Computed values

VWMoRu in F-43m by rMS-RPBEl -> density of states within about 0.4 eV of the Fermi level 0.945 states/eV per atom
TiPtPd$_2$ in P4/mmm by optB88-vdW (remark: doubtful: the average over energy may be far from the value at the Fermi level itself, and can even change the other way) -> density of states within about 0.4 eV of the Fermi level 0.700 states/eV per atom